Simulation summary

At the r²SCAN level, the (10-10) surface of ScV2B6 [P6/mmm] (4.5 Å film) shows a work function Φ of 5.31 eV.

At the v2-sregTM level, a film, in (001) orientation, of HfAg (roughly 13 Å in thickness, outermost Hf sites occupied by Zr) shows a work function Φ of 4.18 eV.